Simulation summary

[PBE] monoclinic Ge3Si3N8 (space group Pm), (100)-plane biaxial strain: -1.5%: me* = 0.39 m0
[r2SCAN+rVV10] trigonal HfAl2ZnO6 (space group P-3m1): me* = 1.56 m0
[r2SCAN] W2Mo2S5Se3, sheet: me* = 0.40 m0
[PBE+D3] LiHP2O6 (space group R32): me* = 0.37 m0
[r2SCAN] Ba2PbSn3O9 (space group P4/mmm), +2% uniaxial strain along [100]: me* = 0.23 m0
[PBEsol] trigonal HgCd4S5 (space group P3m1), +1.6% [0001] uniaxial strain: me* = 0.08 m0
[revPBE] tetragonal Al2YLaO6 (space group P4/mmm): me* = 0.51 m0
[r2SCAN] monoclinic SnSiO4 (space group Pc), +1% [010] uniaxial strain: me* = 0.57 m0
[PBEsol] trigonal Al2InP3 (space group P3m1): me* = 0.34 m0
[PBE] monoclinic Al2LiNaO4 (space group Pc), (100)-plane biaxial strain: -1%: me* = 0.45 m0
[SCAN] tetragonal AlInSb2 (space group P-4m2): me* = 0.05 m0
[optB88-vdW] rhombohedral SnCdMgGeO6 (space group R3), (0001)-plane biaxial strain: +3%, cell clamped out of plane: me* = 0.21 m0
[SCAN] monoclinic SnTi2Pb3O9 (space group Cm) (remark: doubtful): me* = 1.50 m0
[PBEsol+D3(BJ)-ATM] trigonal Al3P2As (space group P3m1): me* = 0.31 m0
[rVV10] tetragonal ZnPb2F6 (space group I4/mmm), at 7.5 GPa: me* = 0.87 m0
[PBEsol] cubic BiK3Cl6 (space group Fm-3m): me* = 0.65 m0
[PBEsol] monoclinic GeSi2O6 (space group C2), +0.8% [100] uniaxial strain: me* = 0.52 m0
[PBEsol] trigonal Al2YbInO6 (space group P-3m1), at 10 GPa: me* = 0.40 m0
[LDA] tetragonal SnCdO2 (space group P4/nmm), at 1 GPa: me* = 0.57 m0
[PBE+D3] tetragonal K3HI2 (space group P4/mmm), keeping the Rb3HI2 lattice: me* = 0.48 m0
[r2SCAN+D3(BJ)] rhombohedral InSbSe3 (space group R3m), (0001)-plane biaxial strain: -1.5% (remark: doubtful): me* = 0.17 m0
[LDA] monoclinic SiGe5N8 (space group Pm): me* = 0.32 m0
[LDA] orthorhombic HgSbNI2 (space group Amm2): me* = 0.74 m0
[LDA] orthorhombic yttrium orthoaluminate (YAlO3) (space group Imma): me* = 0.76 m0